We ran r2SCAN+D3(BJ) on InB7P6As2 [No. 156] (biaxial ε∥ = -1.6%, (0001) plane) and found that its volume is 13.1 Å³/atom.

When CoPtNi6Si8 [No. 6] is calculated with AM05 (remark: doubtful: it includes the strain energy of another functional's geometry), the formation energy is -0.63 eV/atom.

When CdHg3S3Te [No. 160] is calculated with PBEsol, the bulk modulus is 54 GPa.

We ran HSE06 on rock-salt SnTe [No. 225] (uniaxial strain ε = -2.4% along [001]) and found that its energy relative to the unstrained cell is 9.393 meV/atom and its uniaxial stress, positive in tension is -5.288 GPa.

We ran HSE06 on Fe3Ir2Pt4Ni3 [No. 10] and found that its net magnetic moment is 1.37 μB/atom.

When MgCd5S2Te4 [No. 156] is calculated with PET-OMat-S (machine-learned potential), the volume is 32.4 Å³/atom.

When In7P2As3Sb2 [No. 8] is calculated with vdW-DF2, the calculated band gap is 0.00 eV.

We ran GLLB-SC on InGaAl8As4P6 [No. 6] (biaxial ε∥ = +1.5%, (001) plane) and found that its hole mass (harmonic mean over directions) is 0.316 m_e.

When 6R-TaSe2 is calculated with r2SCAN-L, the density of states within about 0.2 eV of the Fermi level is 0.640 states/eV per atom.

We ran r²SCAN on MgMoS4 [No. 13] and found that its mean distance from the S site to its first shell of neighbours is 2.425 Å.

We ran r²SCAN on La4Y2Ge3Se3 [No. 8] and found that its density of states within about 0.4 eV of the Fermi level is 0.316 states/eV per atom and its energy relative to the C2/m order is -3.758 meV/atom.

We ran r²SCAN on K2LiSb [Cmcm] and found that its shear modulus (Hill average) is 9.26 GPa, its Young's modulus (Hill average) is 23.26 GPa, its Poisson's ratio (Hill average) is 0.256, its longitudinal speed of sound in a polycrystal is 3.415 km/s and its transverse speed of sound in a polycrystal is 1.955 km/s.

When YRh2GaGe [No. 129] is calculated with AM05, the density of states within about 0.2 eV of the Fermi level is 0.609 states/eV per atom.

When CaGeTe2 [No. 227] is calculated with PBEsol, the median energy of the optical transitions is 3.160 eV.

When La3Y2AlO9 [No. 156] is calculated with PBEsol, the formation energy is -3.28 eV/atom.

When AgIn3Sb2Te2 [No. 115] is calculated with LDA, the calculated band gap is 0.00 eV.

When Hf4FeGa [P4/mcc] is calculated with SevenNet-0 (machine-learned potential) (remark: without LO-TO splitting), the highest zone-center phonon frequency is 244 cm-1.

We ran WC on SnGa2GeP4 [No. 42] (remark: doubtful: it includes the strain energy of another functional's geometry) and found that its formation energy is -0.08 eV/atom.

We ran r²SCAN on CdSnAsP [No. 1] and found that its density is 5.207 g/cm³, its mean distance to the nearest neighbour is 2.570 Å, its lattice constant a is 7.417 Å, its lattice constant b is 7.419 Å and its lattice constant c is 8.362 Å.

We ran HSE06 on NaTaF6 [No. 132] (shear strain of +6.75% between the [001] and [110] directions) and found that its calculated smallest direct gap is 8.461 eV, its hole mass (harmonic mean over directions) is 5.008 m_e, its energy relative to the unstrained cell is 0.006 meV/atom and its shear stress is 0.116 GPa.

We ran N12 on ScNi2Si3 [I4/mmm] and found that its density of states within about 0.4 eV of the Fermi level is 0.477 states/eV per atom.

When Co4Pd3Ni [No. 71] is calculated with PBEsol, the net magnetic moment is 1.11 μB/atom.

When HfZrV6Ge4 [No. 38] ((001) biaxial strain, ε∥ = +2.4%, ε⊥ = 0) is calculated with HSE06 (remark: doubtful: the average over energy may be far from the value at the Fermi level itself, and can even change the other way), the density of states within about 0.4 eV of the Fermi level is 0.316 states/eV per atom.

When stannite-type Cu2ZnGeSe4 (uniaxial ε_[110] = +3%, ε⊥ = 0) is calculated with r²SCAN, the mean distance to the nearest neighbour is 2.426 Å, the shortest distance from Ge to its first shell of neighbours is 2.427 Å and the longest distance from Ge to its first shell of neighbours is 2.441 Å.